MoNbS4 in R-3m (2/2 superlattice) was studied in GFN1-xTB (tight binding) (remark: doubtful: it relaxed to a cell whose proportions differ from the given one's by over 8%), where its density of states within about 0.4 eV of the Fermi energy equals 0.766 states/eV per atom.
Within DFT (r2SCAN), TaNi2 in I4/mmm is found to have a density of states within about 0.4 eV of the Fermi energy of 0.431 states/eV per atom.
Within LAK, Cr2IrNb4Rh in P4/mmm (1/1 superlattice) is found to have a density of states within about 0.4 eV of the Fermi energy of 0.688 states/eV per atom.
Within WC, AgHgAl2O4 in P-6m2 is found to have a density of states within about 0.4 eV of the Fermi energy of 0.314 states/eV per atom.
ordered ZrNbAl0.5Ga0.5 in P4mm (1/1 superlattice) was studied in SG4, where its density of states within about 0.4 eV of the Fermi energy equals 0.835 states/eV per atom.
Within DFT-PBEsol, Co4CuTa in F-43m is found to have a density of states within about 0.4 eV of the Fermi energy of 1.250 states/eV per atom, a spin polarization near EF of -44.31 % and a maximum atom-resolved spin moment of 0.743 μB.
Within BEEF-vdW, MoCr5 in Cmmm is found to have a density of states within about 0.4 eV of the Fermi energy of 0.807 states/eV per atom.
Ni2Sn3 in P-3m1 was studied in DFT (r2SCAN), where its density of states within about 0.4 eV of the Fermi energy equals 0.518 states/eV per atom.
Ag3Cu3Sn2 in P21/m (2/2 superlattice) was studied in DFT (LDA), where its density of states within about 0.4 eV of the Fermi energy equals 0.278 states/eV per atom.
Within HISS, FeRu2Sc3 in Cmmm is found to have a density of states within about 0.4 eV of the Fermi energy of 0.342 states/eV per atom, a spin polarization near EF of -5.00 % and a maximum atom-resolved spin moment of 3.034 μB.
B2IrRhSr in F222 (1/1 superlattice) was studied in OFR2, where its density of states within about 0.4 eV of the Fermi energy equals 0.214 states/eV per atom.
Ge2Nb2Ta in P4/mbm was studied in DFT (r2SCAN), where its density of states within about 0.4 eV of the Fermi energy equals 0.505 states/eV per atom.